Computed values

tetragonal NbV5Sn2 in #115 by AM05 (remark: doubtful) → density of states within about 0.4 eV of the Fermi energy 1.131 states/eV per atom
tetragonal Sr2NbPbO6 in #123 by PBEsol → mean atomic volume 14.6 Å3/atom
orthorhombic ordered K0.6Na0.4Cl (010) in #71, 12.1-Å-thick slab by PBEsol → EA 1.34 eV
orthorhombic VWN2 (100) in #44, 7.0-Å-thick slab by BLYP (remark: doubtful: it includes the strain energy of another functional's geometry) → surface energy 2.01 J m-2